First-principles data

formula  system  method  remark  result
α-cristobalite SiO2(101) surface with a single-silanol density of 4.9 nm⁻²  reaction O-SiH2(NHtBu)* → O-SiH2(NH2)* + Me2C=CH2 (alkene elimination; following O-H* + SiH2(NHtBu)2 → O-SiH2(NHtBu)* + tBuNH2; the grafted Si is bonded to one O of the surface), 1.63 nm² cell  transition-state theory on HSE06-D3(BJ)//r²SCAN+rVV10  not checked against measurements  log10 of the rate constant in s⁻¹ at 100 °C -13.2; log10 of the rate constant in s⁻¹ at 200 °C -7.7; log10 of the rate constant in s⁻¹ at 300 °C -4.0; log10 of the rate constant in s⁻¹ at 400 °C -1.4
In0.25Ga0.75N(0001)-2×2, N adatom structure, H-covered  reaction Mg(C5H5)2(g) + H* → MgC5H5* + C5H6(g) (exchange with a surface group; the molecule's C atom bonds to the surface group's H atom, and the rest of the molecule stays on the surface) at a surface N adatom, 1.11 nm² cell  transition-state theory on r²SCAN+rVV10  not checked against measurements; one random arrangement of the alloy; the products lie above the transition state  log10 of the rate constant in s⁻¹ from the adsorbed state at 700 °C 3.6; log10 of the rate constant in s⁻¹ from the adsorbed state at 900 °C 5.2; log10 of the rate constant in s⁻¹ from the adsorbed state at 1100 °C 6.3
otherwise H-passivated Si(001)-2×1 surface  reaction Ge2H6(g) → GeH3* + GeH3* (dissociative adsorption; GeH3 goes to the Si atom and GeH3 to the Ge atom) at the two atoms of one dimer (bare Si and bare Ge), 2.36 nm² cell  transition-state theory on HSE06-D3(BJ)//r²SCAN+rVV10  r2SCAN+rVV10 missed its lab check on barriers; a lower path may exist  log10 of the rate constant in s⁻¹ from the adsorbed state at 800 °C 9.3; log10 of the rate constant in s⁻¹ from the adsorbed state at 1000 °C 9.8
adsorbate-free TiN(100)  reaction MoCl5 → MoCl4* + Cl* (dissociative adsorption), 1.16 nm² cell  transition-state theory on r²SCAN+rVV10  this method missed its lab check on barriers; its electronic state is in doubt  log10 of the rate constant in s⁻¹ from the adsorbed state at 100 °C 0.1; log10 of the rate constant in s⁻¹ from the adsorbed state at 200 °C 2.8; log10 of the rate constant in s⁻¹ from the adsorbed state at 300 °C 4.6; log10 of the rate constant in s⁻¹ from the adsorbed state at 400 °C 5.8
H/Si(001)-(2×1) with one Sn atom at the nearest like surface site not directly bonded to the active site  reaction H* + H* → H2(g) (recombinative desorption) at neighbouring atoms of two dimers in one row (Si-H and Si-H), 2.36 nm² cell  transition-state theory on HSE06-D3(BJ)//r²SCAN+rVV10  r2SCAN+rVV10 missed its lab check on barriers  log10 of the rate constant in s⁻¹ at 400 °C -2.8; log10 of the rate constant in s⁻¹ at 600 °C 1.1; log10 of the rate constant in s⁻¹ at 800 °C 3.6; log10 of the rate constant in s⁻¹ at 1000 °C 5.2
Cl-covered Ag(111) (0.9 Cl atoms per nm² on the terrace)  etch step *Ag + *Cl → AgCl(g) (the Ag is an adatom, and takes Cl from the terrace), 1.15 nm² cell  transition-state theory on rev-vdW-DF2//r²SCAN+rVV10  not checked against measurements; the products lie above the transition state; the saddle may be that of another motion  log10 of the rate constant for crossing the barrier (in s⁻¹) at 25 °C 11.1; log10 of the rate constant for crossing the barrier (in s⁻¹) at 250 °C 11.6; log10 of the rate constant for crossing the barrier (in s⁻¹) at 600 °C 11.9
otherwise clean Si(001)-2×1, strained by −1.5% in its plane  reaction GeH3* → GeH2* + H* (decomposition of an adsorbed fragment; the group's H moves to a surface Si atom that is three or more bonds from its site, and its Ge atom bonds to a surface Si atom that is bonded to its site) at the two atoms of one dimer (Si-GeH3 and Si-H), 2.29 nm² cell  transition-state theory on HSE06-D3(BJ)//r²SCAN+rVV10  r2SCAN+rVV10 missed its lab check on barriers; a bare dimer is flat rather than buckled in some state; a lower path may exist; its electronic state is in doubt; other bonds change too; the path was followed in a higher electronic state  log10 of the rate constant in s⁻¹ at 400 °C 5.8; log10 of the rate constant in s⁻¹ at 600 °C 7.3; log10 of the rate constant in s⁻¹ at 800 °C 8.3; log10 of the rate constant in s⁻¹ at 1000 °C 8.9
otherwise clean Si(001)-(2×1) with one subsurface P atom directly below the reaction site  reaction SiH2* → SiH* + H* (decomposition of an adsorbed fragment; the group's H moves to a surface Si atom that is bonded to its site) bridging neighbouring atoms of two dimers in one row (Si and Si), 2.36 nm² cell  transition-state theory on HSE06-D3(BJ)//r²SCAN+rVV10  r2SCAN+rVV10 missed its lab check on barriers  log10 of the rate constant in s⁻¹ at 400 °C 5.9; log10 of the rate constant in s⁻¹ at 600 °C 7.5; log10 of the rate constant in s⁻¹ at 800 °C 8.6; log10 of the rate constant in s⁻¹ at 1000 °C 9.3
amorphous HfO2 with a surface OH concentration of 6.7 per nm²  reaction O-H* + AlMe2(OiPr) → O-AlMe(OiPr)* + CH4 (first ligand exchange), 1.19 nm² cell  transition-state theory on ωB97M-V//r²SCAN+rVV10  r2SCAN+rVV10 missed its lab check on barriers; one patch of a glass that a learned potential made  log10 of the rate constant in s⁻¹ from the adsorbed state at 100 °C 0.5; log10 of the rate constant in s⁻¹ from the adsorbed state at 200 °C 2.9; log10 of the rate constant in s⁻¹ from the adsorbed state at 300 °C 4.4; log10 of the rate constant in s⁻¹ from the adsorbed state at 400 °C 5.5
otherwise clean germanium(001)-2×1, strained by −1.5% in-plane  reaction PH2* → PH* + H* (decomposition of an adsorbed fragment; the group's H moves to a surface Ge atom that is two bonds from its site, and its P atom bonds to a surface Ge atom that is two bonds from its site) at the two atoms of one dimer (Ge-PH2 and Ge-H), 2.48 nm² cell  transition-state theory on HSE06-D3(BJ)//r²SCAN+rVV10  r2SCAN+rVV10 missed its lab check on barriers; a state with two lone dangling bonds may have a lower, spin-polarized form; its electronic state is in doubt; the path was followed in a higher electronic state  log10 of the rate constant in s⁻¹ at 300 °C -1.2; log10 of the rate constant in s⁻¹ at 400 °C 0.9; log10 of the rate constant in s⁻¹ at 500 °C 2.5
clean GaAs(110)  reaction Sn (adatom) + Ga (top layer) → Sn (top layer) + Ga (adatom) (an adatom's exchange into the top layer), 1.35 nm² cell  transition-state theory on rev-vdW-DF2//r²SCAN+rVV10  not checked against measurements  log10 of the rate constant in s⁻¹ at 400 °C 5.6; log10 of the rate constant in s⁻¹ at 550 °C 7.0; log10 of the rate constant in s⁻¹ at 700 °C 7.9
H-covered diamond(111)  reaction H* + H* → H2(g) (recombinative desorption) at two neighbouring top atoms (C-H and C-H), 0.88 nm² cell  transition-state theory on HSE06-D3(BJ)//r²SCAN+rVV10  r2SCAN+rVV10 missed its lab check on barriers; a spin crossing wasn't calculated  log₁₀(k/s⁻¹) for barrier crossing at 700 °C -7.4; log₁₀(k/s⁻¹) for barrier crossing at 900 °C -3.6; log₁₀(k/s⁻¹) for barrier crossing at 1100 °C -0.8
hydroxylated wurtzite ZnO(0001), OH_br density = 5.6 nm⁻² (br = bridging)  reaction O-H* + O-GaEt2* → (O)2GaEt* + C2H6 (later ligand exchange; following O-H* + GaEt3 → O-GaEt2* + C2H6; the grafted Ga is bonded to one O and one OH of the surface), 1.08 nm² cell  transition-state theory on RPBE//r²SCAN+rVV10  r2SCAN+rVV10 missed its lab check on barriers; may be largely strain; the polar slab has an unscreened field  log10 of the rate constant in s⁻¹ at 100 °C 0.0; log10 of the rate constant in s⁻¹ at 200 °C 2.7; log10 of the rate constant in s⁻¹ at 300 °C 4.5; log10 of the rate constant in s⁻¹ at 400 °C 5.7
amorphous InGaZnO4 with 6.9 OH per nm²  reaction O-H* + HfCl4 → O-HfCl3* + HCl (first ligand exchange), 1.16 nm² cell  transition-state theory on HSE06-D3(BJ)//r²SCAN+rVV10  r2SCAN+rVV10 missed its lab check on barriers; a more strongly bound state lies off this path; one patch of a glass that a learned potential made; the products lie above the transition state  log10 of the rate constant in s⁻¹ from the adsorbed state at 100 °C -0.5; log10 of the rate constant in s⁻¹ from the adsorbed state at 200 °C 2.4; log10 of the rate constant in s⁻¹ from the adsorbed state at 300 °C 4.2; log10 of the rate constant in s⁻¹ from the adsorbed state at 400 °C 5.5
GaN(10-10), with one F on each top Ga and one H on each top N  etch step *GaF + *N + HF(g) + H2O(g) → *GaF-F + *N-H + H2O(g) (HF splitting its H-F bond over GaF and N, with H2O as the proton's relay), 0.99 nm² cell  transition-state theory on HSE06-D3(BJ)//r²SCAN+rVV10  not checked against measurements  log10 of the rate constant (s⁻¹) from the adsorbed state at 25 °C -29.8; log10 of the rate constant (s⁻¹) from the adsorbed state at 250 °C -12.3; log10 of the rate constant (s⁻¹) from the adsorbed state at 600 °C -3.0
F-covered Ru(0001) (1.0 F atoms per nm² on the terrace)  etch step *RuF + *F → RuF2(g) (the Ru is an adatom, and takes F from the terrace), 1.01 nm² cell  transition-state theory on RPBE//r²SCAN+rVV10  not checked against measurements; a higher saddle may lie on the way; the products lie above the transition state  log10 of the rate constant for crossing the barrier (in s⁻¹) at 25 °C 3.7; log10 of the rate constant for crossing the barrier (in s⁻¹) at 250 °C 7.5; log10 of the rate constant for crossing the barrier (in s⁻¹) at 600 °C 9.5
Al(111) with 3.6 Br per nm² on its terrace  etch step *AlBr + *Br → AlBr2(g) (the Al is an adatom, and takes Br from the terrace), 1.10 nm² cell  transition-state theory on r²SCAN+rVV10  not checked against measurements; another form of the site takes a further ligand with no barrier; the products lie above the transition state; the saddle may be that of another motion  log₁₀ k at 25 °C (k in s⁻¹, from the initial state) 10.9; log₁₀ k at 250 °C (k in s⁻¹, from the initial state) 11.5; log₁₀ k at 600 °C (k in s⁻¹, from the initial state) 11.8
4H-polytype SiC(000-1) covered by H  reaction H* + H* → H2(g) (recombinative desorption) at two neighbouring top atoms (C-H and C-H), 0.98 nm² cell  transition-state theory on RPBE//r²SCAN+rVV10  r2SCAN+rVV10 missed its lab check on barriers; a spin crossing wasn't calculated  log10 of the rate constant in s⁻¹ at 1100 °C -0.9; log10 of the rate constant in s⁻¹ at 1350 °C 1.5; log10 of the rate constant in s⁻¹ at 1600 °C 3.2
hydroxylated MgO(111) whose bridging OH density is 13.1 nm⁻²  reaction O-H* + MgCp2 → O-Mg(C5H5)* + CpH (first ligand exchange), 0.91 nm² cell  transition-state theory on rev-vdW-DF2//r²SCAN+rVV10  r2SCAN+rVV10 missed its lab check on barriers; a higher saddle may lie on the way; crowded by its periodic images  log10 of the rate constant in s⁻¹ from the adsorbed state at 100 °C 3.1; log10 of the rate constant in s⁻¹ from the adsorbed state at 200 °C 5.2; log10 of the rate constant in s⁻¹ from the adsorbed state at 300 °C 6.5; log10 of the rate constant in s⁻¹ from the adsorbed state at 400 °C 7.5
β2 phase of the otherwise clean GaAs(001)-(2×4) surface  reaction CH3* + H* → CH4(g) (recombinative desorption) at a threefold atom at the trench's edge and the dimer atom that it bears (Ga-CH3 and As-H), 2.55 nm² cell  transition-state theory on ωB97M-V//r²SCAN+rVV10  r2SCAN+rVV10 missed its lab check on barriers; a higher saddle may lie on the way; the surface rearranged as it relaxed  log10 of the rate constant in s⁻¹ at 400 °C -1.9; log10 of the rate constant in s⁻¹ at 550 °C 0.9; log10 of the rate constant in s⁻¹ at 700 °C 2.8
clean silicon (001) 2×1 surface under an equibiaxial in-plane strain of −3.0%  reaction Sb (second layer) + Si (top layer) → Sb (top layer) + Si (second layer) (direct exchange between the top two layers; the two bonded atoms swap places directly, with no adatom or vacancy to help), 2.22 nm² cell  transition-state theory on RPBE//r²SCAN+rVV10  not checked against measurements  log10 of the rate constant in s⁻¹ at 400 °C 10.3; log10 of the rate constant in s⁻¹ at 600 °C 11.0; log10 of the rate constant in s⁻¹ at 800 °C 11.4; log10 of the rate constant in s⁻¹ at 1000 °C 11.7
AlN(10-10), with one NH2 on each top Al and one H on each top N  reaction N-AlMe2* + NH3 → N-AlMe(NH2)* + CH4 (co-reactant's ligand exchange; following N-H* + AlMe3 → N-AlMe2* + CH4; the grafted Al is bonded to one N and one NH2 of the surface), 0.93 nm² cell  transition-state theory on HSE06-D3(BJ)//r²SCAN+rVV10  r2SCAN+rVV10 missed its lab check on barriers; a higher saddle may lie on the way  log10 of the rate constant in s⁻¹ from the adsorbed state at 300 °C -1.3; log10 of the rate constant in s⁻¹ from the adsorbed state at 400 °C 0.8
otherwise clean Si(001)-2×1, with one Ga atom in the nearest like top site that isn't bonded to the site  reaction Cl* + H* → HCl(g) (recombinative desorption) at neighbouring atoms of two dimers in one row (Si-Cl and Si-H), 2.36 nm² cell  transition-state theory on RPBE//r²SCAN+rVV10  r2SCAN+rVV10 missed its lab check on barriers; the products lie above the transition state; the saddle may be that of another motion  log10 of the rate constant in s⁻¹ at 400 °C -0.9; log10 of the rate constant in s⁻¹ at 600 °C 2.8; log10 of the rate constant in s⁻¹ at 800 °C 5.0; log10 of the rate constant in s⁻¹ at 1000 °C 6.6
Br-covered Nb(110) (0.8 Br atoms per nm² on the terrace)  etch step *NbBr + *Br → NbBr2(g) (the Nb is an adatom, and takes Br from the terrace), 1.23 nm² cell  transition-state theory on RPBE//r²SCAN+rVV10  not checked against measurements; its electronic state is in doubt; the products lie above the transition state  log10 of the rate constant for crossing the barrier (in s⁻¹) at 25 °C 7.9; log10 of the rate constant for crossing the barrier (in s⁻¹) at 250 °C 10.0; log10 of the rate constant for crossing the barrier (in s⁻¹) at 600 °C 11.1